Simulation summary

formula	case	theory	remark	result
decomposition of HCHO* to HCO* + H* on the (0001) surface of ruthenium precovered with ethylbenzene at 1.3 molecules per square nanometer	1.59 nm² cell, PhEt: ethylbenzene	harmonic transition-state theory on rev-vdW-DF2	this method missed its lab check on clean surfaces' barriers; an adsorbed state may be short-lived	log10(k_rev/s⁻¹) at 300 °C, per site at unit coverages 7.6
the reaction Co(CH2CHCH2)(CO)3* → Co(CH2CHCH2)(CO)2* + CO* on Co(0001)	-	harmonic transition-state theory on RPBE//rev-vdW-DF2	it probably has a faster way to split; the saddle is mainly another motion than the bond's breaking	log10(k_rev/s⁻¹) at 300 °C, per site at unit coverages 5.7; log10 of the reactive uptake coefficient per gas-surface collision at T = 300 °C -5.3
the reaction NiCl2* → NiCl* + Cl* on Ni-terminated δ-Ni2Si(100) (axes b < a < c) precovered with 5.7 I per nm²	1.05 nm² cell	harmonic transition-state theory on optB88-vdW//rev-vdW-DF2	the same calculation in rev-vdW-DF2 missed its lab check on clean surfaces' barriers; the barrier may be too low, as DFT didn't follow the whole path	log10(k_rev/s⁻¹) at 300 °C, per site at unit coverages 4.2; log10 of the reactive uptake coefficient at 300 °C, excluding site blocking by the layer 0.0
reaction Mo(CH2CHCH2)Cp(CO)2* → Mo(cyclo[CCHCHCHCH])(CH2CHCH2)(CO)2* + H* on Mo(110)	-	harmonic transition-state theory on optB88-vdW//rev-vdW-DF2	the same calculation in rev-vdW-DF2 missed its lab check on barriers; an adsorbate's ring lies on the surface, and has nearly left its metal; it probably has a faster way to split	log10(k_rev/s⁻¹) at 300 °C, per site at unit coverages -3.1